Simulation summary

crystal  space group  system  method  remark  result
rhombohedral TiW$_{2}$Mo$_{4}$Al  R$\bar{3}$m, #166  R$\bar{3}$m-type order, 50% pairs of dissimilar atoms  EAM (force field)  -  Hill shear modulus 94.53 GPa; VRH-averaged elastic modulus E 245.7 GPa; elastic constant C$_{11}$ 341.3 GPa; elastic constant C$_{12}$ 145.4 GPa; elastic constant C$_{13}$ 134.3 GPa; elastic constant C$_{33}$ 327.4 GPa
trigonal PtNiCu$_{2}$Al$_{6}$  P3m1, #156  -  EAM (force field)  -  cell volume per atom 15.9 Å³/atom
Ca5Pb4Al  P4/mmm  -  rev-vdW-DF2  doubtful: it includes the strain energy of another functional's geometry  ΔE$_{f}$ -0.48 eV/atom
trigonal TeAsCl  P3m1, #156  -  rev-vdW-DF2  -  m$_{h}$* (harmonic average over directions) 0.732 m₀; Hill shear modulus 19.25 GPa; VRH-averaged elastic modulus E 48.04 GPa; elastic constant C$_{11}$ 78.71 GPa; elastic constant C$_{12}$ 19.34 GPa
LiHg2AlSe4  I-4  -  DFT-HSE06  -  calculated band gap 1.86 eV
orthorhombic CaN$_{6}$  Fddd, #70  -  LMBJ  -  electron effective mass 1.09 m₀
monoclinic Cd$_{2}$Sn$_{2}$HgTe$_{5}$  Cm, #8  -  vdW-DF3-opt1  -  average DOS within approximately ±0.2 eV of the Fermi level 0.266 states/eV per atom
rhombohedral Ta$_{2}$Cr$_{3}$Ni  R$\bar{3}$m, #166  -  PET-OMat-S (machine-learned potential)  -  elastic constant C$_{44}$ 80.94 GPa; ν$_{H}$ 0.337; longitudinal acoustic velocity (polycrystalline average) 5.236 km/s; isotropic aggregate V$_{S}$ 2.594 km/s; Debye temperature from elastic wave velocities 363.5 K
beta-krypton difluoride  -  under 2 GPa pressure  r2SCAN+D3(BJ)  -  lowest zone-centre optic mode frequency (negative when imaginary) 36.58 1/cm
tetragonal NbCo$_{2}$Fe  P4/mmm, #123  -  DFT-PBEsol  not the ground state  theoretical density 8.996 g/cm^3; average nearest-neighbor distance 2.463 Å; cell length a 2.790 Å; unit-cell edge length c 6.321 Å; average Co-site bond length (14 nearest neighbors) 2.697 Å
Co₄CuMnSn₂  No. 123  -  DFT-r2SCAN  doubtful: it relaxed to a cell whose proportions differ from the given one's by over 8%  magnetic moment 0.98 μB per atom
Ta3WS6  R3  +2.4% uniaxial strain along [11-20], other dimensions held  DFT-HSE06  -  calculated band gap 0.00 eV